SrYPt2P2 [P-3m1]; PBEsol; density of states within about 0.4 eV of the Fermi level 0.348 states/eV per atom
Au-Ag-Zn compound Au12AgZn3 [P4/mmm, no. 123], neutral V_{Au} defect (site 3 of 5), supercell size: 32 atoms; OFR2; density of states within about 0.4 eV of the Fermi level 0.294 states/eV per atom